Computed values

compound; symmetry; theory; result; measured
CrN; P6̄m2, No. 187; r²SCAN; largest spin moment within a sphere 1.79 μB; CrN (phase not stated): ordered moment 2.4 μB (for Cr, 77 K)
CoReO₄; Cmmm, No. 65; r²SCAN+U; "nearest neighbours (Re–O) 1.82 Å; nearest neighbours (Co–O) 2.04 Å"; -